At the LDA level, polar o-HfO2 with 6.25% of the cations replaced by Ca and 3.12% of the O sites left vacant as compensation (zero stress, one Hf30Ca2O62 SQS supercell, coherent switching, oxygen moving across the cation planes, Pbcm pathway) (remark: not checked against measurements) shows a switching barrier of 153.7 meV per formula unit, an energy of the reversed state relative to the start, with the dopants left in place of 0.0 meV per formula unit and a spontaneous polarization (half the charge switched along c) of 64.4 μC/cm².

According to r²SCAN on HSE06 geometries, a Si atom occupying a Hf lattice site neighboring a N atom occupying an O lattice site in baddeleyite-type HfO2 (charge 0, spin 1/2, on the O site with 4 Hf at a mean 2.20 Å, about C1 symmetry, nucleus: N with 1 Si at 1.77 Å and 3 Hf at 2.38 to 2.78 Å, part of the defect and with the most spin) (remark: this charge is never the stable one) has a quadrupole coupling eQVzz/h of ¹⁴N of 4.62 MHz and a net spin on the atom (in its Voronoi cell) of 0.751 electrons.

According to scalar-relativistic r²SCAN, an isolated pair of neutral He atoms (lowest electronic state found) has a highest occupied orbital energy (0.6 Å apart) of -5.17 eV, a highest occupied orbital energy (0.7 Å apart) of -6.58 eV, a highest occupied orbital energy (0.8 Å apart) of -8.11 eV, a highest occupied orbital energy (0.9 Å apart) of -9.58 eV, a highest occupied orbital energy (1 Å apart) of -10.89 eV and a highest occupied orbital energy (1.1 Å apart) of -12.00 eV.

At the r2SCAN level, a free-standing 3.01 nm thick (100) film of W (Im-3m) (19 atomic layers) shows a density of states at the Fermi level of 0.619 states/(eV atom).

At the B2GP-PLYP-D3(BJ)//ωB97X-D3(BJ) level, gaseous B2(OH)4 (name: tetrahydroxydiboron) shows a vertical ionization energy of 10.87 eV.

According to HSE06, the nitrogen-on-oxygen substitutional defect in InGaZnO4 (amorphous) (fourfold-coordinated O site, originally 1.86 Å from Ga, 2.17 Å from In, 2.18 and 2.19 Å from two Zn) (remark: a learned potential made the glass; not checked against measurements, and a related check on crystals missed; the RPA puts such levels lower in energy; one site in one model) has a transition level below conduction band (+1/-1) of 0.54 eV.

At the rev-vdW-DF2//r²SCAN+rVV10 level, tetrakis(ethylmethylamido)hafnium adsorbed on a full inhibitor layer of trimethoxy(propyl)silane (bound by Si(nPr)(OMe)3 → SiC6H15O3* + ½ H2; 1.9 per nm²) on clean Ru(0001) (A = 1.57 nm² per cell) (remark: not checked against measurements) shows a molecular adsorption energy (negative if bound) of -0.76 eV.

At the scalar-relativistic LDA level, an isolated system of one neutral fluorine atom and one neutral cesium atom (lowest-lying state found, measured from the free-atom dissociation limit) (remark: not checked against measurements) shows an interaction energy (0.2 Å apart) of 8845.1 eV, an interaction energy (0.25 Å apart) of 5442.4 eV, an interaction energy (0.3 Å apart) of 3600.9 eV, an interaction energy (0.35 Å apart) of 2509.0 eV, an interaction energy (0.4 Å apart) of 1789.8 eV and an interaction energy (0.45 Å apart) of 1292.5 eV.

According to PBEsol ΔSCF on r²SCAN+rVV10 geometries, an N atom (bonded to 2 C, and to Si of the surface) of intact adsorbed imidazole on amorphous SiO2 surface with F at an areal density of 4.1 atoms/nm² (adsorbed at a surface density of 0.69 × 10¹⁴ per cm²) (remark: its lab check passed, but had no case like this; one small patch, and a learned potential made the glass; the surface is metastable, as it has a lower form) has a core-level N 1s binding energy (from the vacuum level of the adsorbate-free surface, calibrated to one measured line) of 406.72 eV.

At the ωB97M-V/SMD//B3LYP-D4 level, the aqueous reaction H3PO4 + GeCl(OH)3 → HCl + P(O)(OH)2(OGe(OH)3) (undissociated molecules at 1 mol/L in pure water, no explicit solvent) (remark: checked against only a few measurements) shows a Gibbs energy of reaction at 25 °C of 32.5 kJ/mol and an electronic energy of reaction of 26.2 kJ/mol.

At the vdW-DF2 level, MeOH adsorbed on TiN(111), with a full layer of O in the places of the next N (coverage 1.08 per nm², intact) (remark: the slab relaxes otherwise than in r2SCAN+rVV10; an idealized termination) shows a shortest bond from adsorbate O to surface Ti of 2.12 Å.

According to a collision-limit estimate on ωB97M(2)//PBE0-D3(BJ), the gas-phase reaction BMe2(OCH2CF3) → BMe2 + OCH2CF3 (remark: not checked against measurements) has a log10 of an upper bound on the high-pressure rate constant in s⁻¹ (200 °C) of -43.9, a log10 of an upper bound on the high-pressure rate constant in s⁻¹ (300 °C) of -32.7 and a log10 of an upper bound on the high-pressure rate constant in s⁻¹ (400 °C) of -24.7.

According to r2SCAN, a Zn atom (bonded to 4 O at 1.93 to 2.01 Å) in In-Ga-Zn oxide (amorphous, 5:1:3 metal atomic ratio) (melt-quench model no. 4, without defects) (remark: such values missed their lab check; a learned potential made the glass; the sign means little, as η is near 1) has a quadrupole coupling C_Q of ⁶⁷Zn of 13.1 MHz and a field-gradient asymmetry η of 0.97.

According to r²SCAN-D4//ωB97X-D3(BJ), the vapor-phase ligand metathesis of TaBr5 with SiH2Cl2 giving TaHBr4 and SiHBrCl2 (remark: not checked against measurements) has a reaction enthalpy at 298 K of 29.5 kJ/mol.

At the PBEsol ΔSCF on HSE06+D3(BJ) geometries level, an S atom (bonded to 3 Mo at 2.38 to 2.41 Å and 1 Hf at 2.92 Å; 1.5 Å into the monolayer MoS2 from the interface) in a stack of 1L MoS2 covered by amorphous HfO2 (remark: atoms' shifts narrowly missed their lab check; one small model of the interface) shows a core-level S 2p binding-energy shift (relative to the mean line inside the monolayer MoS2) of 0.31 eV, an initial-state part of the S 2p shift (relative to the mean line inside the monolayer MoS2) of 0.30 eV and a final-state (screening) part of the S 2p shift (relative to the mean line inside the monolayer MoS2) of 0.01 eV.

According to r²SCAN + spin-orbit coupling + a Boltzmann size-effect model, ε-Cu3Sn (Pmmn) (averaged over orientations, grain-boundary-free, specularity parameter 0, a shorter than b) (remark: not checked against measurements; its bulk resistivity comes from a calculation that missed its lab check) has a square-wire resistivity at 295 K (5 nm wide) of 25.6 μΩ cm, a square-wire resistivity at 295 K (10 nm wide) of 15.9 μΩ cm, a square-wire resistivity at 295 K (20 nm wide) of 11.0 μΩ cm and a square-wire resistivity at 295 K (50 nm wide) of 8.03 μΩ cm.

According to ωB97X-D3(BJ), gaseous GeMe2Br⁻ (singlet, anion of: bromodimethylgermanium) has a Hirshfeld charge on the Ge atom of -0.07 e, a Hirshfeld charge on each methyl ligand of -0.26 e and a Hirshfeld charge on the Br atom of -0.41 e.

At the LC-ωPBE-D3(BJ)/SMD//B3LYP-D4 level, the aqueous oxidation of the Si-B bond of Si(OH)3-BH3⁻ (a cluster model of boron-doped silicon) by peracetic acid (3 further explicit waters, etchant at 1 mol/L, one-step oxidation) (remark: this method missed its lab check; the change with temperature is unreliable) shows a log10 of the Eyring rate per bond in s⁻¹ (80 °C, 1 mol/L of etchant) of -7.9.

According to rev-vdW-DF2, an isolated Rh adatom on the bare AlN(10-10) surface (non-reacted adsorption configuration) (remark: the same calculation in r2SCAN+rVV10 missed its lab check) has a binding energy against the free atom (positive if bound) of 3.67 eV.

At the HSE06 level, strontium tin phosphide (SrSnP) (P4/nmm) (structure optimized with r2SCAN) (remark: without dispersion, so weakly bound layers or chains may lie too far apart) shows a mean Fermi velocity of 10.3 ×10⁵ m/s.

According to ωB97M-V with measured sublimation enthalpies and rev-vdW-DF2's formation energy of the solid, the reaction NiCp2(g) + 2 SiH3N(CH3)2(g) → NiSi2(s) + 2 CpH(g) + 2 HN(CH3)2(g) + H2(g) (remark: this method missed its lab check) has a reaction enthalpy at 298 K of -1.44 eV.

According to HSE06, Pd in an interstitial position in anatase TiO2 (remark: a further charge may be stable; a lower state may be missing; this method missed its lab check) has a highest stable charge of 4 e and a lowest stable charge of 0.00 e.

At the DD-r²SCAN level, a Si atom occupying a Sn lattice site in rutile SnO2 (most stable geometry for each charge state) (remark: not checked against measurements) shows a lowest principal value of the elastic dipole (positive if it expands the crystal) (charge 0) of -25.5 eV, a middle principal value of the elastic dipole (positive if it expands the crystal) (charge 0) of -18.8 eV and a highest principal value of the elastic dipole (positive if it expands the crystal) (charge 0) of -17.0 eV.

According to ωB97M-V/SMD//B3LYP-D4 with no outer waters, the formation of dissolved [Ni(SO3)(H2O)5] from [Ni(H2O)6]²⁺ and SO3²⁻ in water with release of H2O (ligand, in any protonation state: sulfite) (remark: this method missed its lab check; the method's mean absolute error on like measurements is 8.1 log units) has a log10 of the binding constant at 25 °C of 16.5 and a standard Gibbs energy of reaction at 25 °C of -94.1 kJ/mol.

At the PBEsol level, the band of the bend of OH bonded to two Al (the 6th highest in wavenumber of 6 such; one mode per cell) on amorphous Al2O3 surface carrying 7.2 × 10¹⁴ OH/cm² (in-plane cell area of 1.1 nm²) (remark: not checked against measurements; one small patch, and a learned potential made the glass; rough, from few k-points) shows an infrared intensity (per cell, summed over both in-plane directions) of 170 km/mol.

According to LDA, wurtzite AlN with P on 8.33% of the anion sites (stress-free, Al48P4N44 cell) (remark: the same calculation in r2SCAN+rVV10 missed its lab check) has an optical permittivity perpendicular to c of 4.93 and an optical permittivity along c of 5.29.

At the PBEsol on r²SCAN geometries level, a recoiling As atom in GaAs (F-43m) (bonded to 4 Ga, 144-atom cell at 0 K, kicked along [-0.2 -1 -0.57], 29° from pointing at a bonded neighbour, on a line that passes 1.2 Å from the Ga atom 2.1 Å ahead, one trajectory after a recoil of 22.6 eV) (remark: not checked against measurements) shows an energy stored in the relaxed damage of 2.29 eV.

According to PBE0-D3(BJ), gaseous CrO2Br2 has a dipole moment of 1.08 D, a HOMO energy of -9.01 eV, a calculated HOMO-LUMO gap of 4.13 eV, a zero-point energy of 24.9 kJ/mol, a standard entropy at 298 K of 348 J/(mol K) and a harmonic wavenumber of the strongest infrared band of 1128 cm-1.

According to transition-state theory on ωB97M-V//r²SCAN+rVV10, bis(ethylcyclopentadienyl)ruthenium adsorbed on a full inhibitor layer of aniline (bound by aniline + OH* → C6H6N* + H2O; 3.9 per nm²), less one molecule per cell, on non-crystalline Ta2O5 with 4.7 surface OH groups per square nanometer (supercell area 1.27 nm², p_gas = 10 Pa) (remark: not checked against measurements; crowded by its periodic images; one patch of a glass that a learned potential made; the slab has a lower form; with estimated vibrations) has a log10 of the equilibrium fractional coverage by the intact molecule, ignoring reactions (250 °C) of -7.1.

At the r²SCAN+rVV10 level, one Li atom on free-standing pristine monolayer h-BN, at 6% biaxial tension (remark: not checked against measurements) shows a barrier to pass through the sheet from where it lands of 3.89 eV.

At the r2SCAN level, an In atom (bonded to 6 O; 2.96 Å from the defect) at interstitial H (charge +1; as a hydroxyl; nearest metals Ga at 2.3 Å, In at 2.4 Å, Ga at 2.5 Å, Ga at 2.8 Å and In at 3.0 Å) in amorphous In-Ga-Zn oxide (In:Ga:Zn = 2:1:1) (remark: not checked against measurements; a learned potential made the glass; without the cell's charged background, about 0.2 eV higher per unit of positive charge; with the core hole its sign may differ) shows an initial-state In 1s binding-energy shift (relative to its element's mean in the defect-free film) of -0.85 eV and an initial-state In 1s binding-energy shift (relative to the same atom without the defect) of 0.02 eV.

At the transition-state theory on rev-vdW-DF2//r²SCAN+rVV10 level, the reaction SiH2Cl2(g) → SiHCl2* + H* (dissociative adsorption; SiHCl2 goes to the Ge atom and H to the Si atom) at the two atoms of one dimer (bare Si and bare Ge) on clean Si(001)-2x1 (A = 2.36 nm² per surface cell) (remark: r2SCAN+rVV10 missed its lab check on barriers) shows a log10 of the rate of crossing the barrier in s⁻¹ (from the gas at 1 Torr, per free site, 400 °C) of 1.0, a log10 of the rate of crossing the barrier in s⁻¹ (from the gas at 1 Torr, per free site, 600 °C) of 1.1, a log10 of the rate of crossing the barrier in s⁻¹ (from the gas at 1 Torr, per free site, 800 °C) of 1.2, a log10 of the rate of crossing the barrier in s⁻¹ (from the gas at 1 Torr, per free site, 1000 °C) of 1.3, a log10 of the rate constant of crossing the barrier in s⁻¹ (from the adsorbed state, 400 °C) of 8.6 and a log10 of the rate constant of crossing the barrier in s⁻¹ (from the adsorbed state, 600 °C) of 9.3.